DFT (r2SCAN) gives orthorhombic Y6Co2Al in Immm a resistivity × MFP, worst axis of 57.0 ×10⁻¹⁶ Ω m² and a spin polarization P of the electric current of 21 %.

DFT (r2SCAN) predicts that Mg2Pd2Sn in P4/mbm has a resistivity × MFP, worst axis of 14.6 ×10⁻¹⁶ Ω m².

DFT (r2SCAN) predicts that Y2Rh12Si7 in P-3 has a resistivity × MFP, worst axis of 36.5 ×10⁻¹⁶ Ω m².

DFT (r2SCAN) predicts that Ti5CrCo6 in Cmmm has a resistivity × MFP, worst axis of 27.1 ×10⁻¹⁶ Ω m² and a spin polarization P of the electric current of 27 %.